Simulation summary

Crystal; Case; Theory; Remark; Quadrupole coupling C_Q of ¹¹⁵In [MHz]; Field-gradient asymmetry η
low-density a-InGaZnO4 (ρ = 4.75 g/cm³); "In atom (with a share of the trapped electrons; neighbours O at 2.11, 2.21, 2.24 and 2.25 Å; nearest metal Zn at 2.58 Å; 1.52 Å from the defect) at an O vacancy (charge 0; the missing O was bonded to 1 In, 1 Ga and 1 Zn; nearest metals In at 1.5 Å, Zn at 1.7 Å, Ga at 2.7 Å, Zn at 2.9 Å and Zn at 3.5 Å)"; LAK on r²SCAN geometries; "such values missed their lab check, which had only other elements; a learned potential made the glass; includes a lasting rearrangement of the glass"; -239; 0.57